formula; space group; functional; result
C4H10CuN12; P2_1/c, #14; r2SCAN+rVV10 shifted to the HSE06 gap; "lowest photon energy with direct absorption coefficient α_dir ≥ 1 μm⁻¹ 3.58 eV; computed E_onset − E_g 0.09 eV; lowest photon energy with direct absorption coefficient α_dir ≥ 10 μm⁻¹ 5.21 eV; direct-transition absorption coefficient α(589 nm) 0.00 per μm; ideal solar cell efficiency η (thickness L = 0.5 μm, direct absorption) 0.8 %"
Nb6AuAl; Pm-3, #200; r2SCAN meta-GGA; "unscreened Drude ħω_p 3.32 eV; lowest plasmon frequency 18.89 eV; negative of the ratio of the real to the imaginary part of the permittivity at 633 nm 0.32; solar energy absorption of an opaque layer 34 %; daylight transmittance of a 10 nm film 17 %; mean imaginary part of the interband dielectric function from 800 to 2500 nm 60"
Fe5Pt4; I4/mmm, #139; r2SCAN meta-GGA; "maximum ρλ over the transport axes 16.4 ×10⁻¹⁶ Ω m²; current spin polarisation P 80 %"
Ca4Y3S8; C2/m; r2SCAN meta-GGA; "colour parameter L* 44; color coordinate a* -2; yellowness (b*) -7; colour coordinate C* (CIELAB) 7"
UOBr2; Cm; r2SCAN+rVV10; "in-plane electron mass 7.0 m₀; electron DOS mass m_de 11 m₀; effective DOS N_c (T = 300 K) 9e+20 cm⁻³; energy offset of the next same-spin conduction band 0.00 eV; E_CBM(opposite spin) − E_CBM 0.72 eV; effective hole mass 8.2 m₀"
YB6; Pm-3m, #221; r2SCAN meta-GGA; "wavelength at the reflectance minimum 620 nm; reflectance at the local minimum of the reflection spectrum 5 %"
Cu2TiSb; P4/mmm, #123; r2SCAN meta-GGA; formation enthalpy -0.16 eV/atom
CaNpZr2O8; Cmmm, #65; HSE06 hybrid DFT; computed energy band gap 3.59 eV
AgAsF6; P-31c; r2SCAN meta-GGA; "average Bader charge of Ag 0.88 e; average Bader charge of As 3.26 e; average Bader charge of F -0.69 e"
La2Br2Cl3; C2/m, #12; r2SCAN+rVV10; V/N 26.9 Å³/atom
AgH3C5O3S; P-1, #2; r2SCAN meta-GGA; "average Bader charge of Ag 0.73 e; average Bader charge of H 0.11 e; average Bader charge of C -0.06 e; average Bader charge of O -1.39 e; average Bader charge of S 3.38 e"
Y2Mn2Ge2C; C2/m, #12; r2SCAN meta-GGA; net magnetic moment μ 0.00 μ_B/atom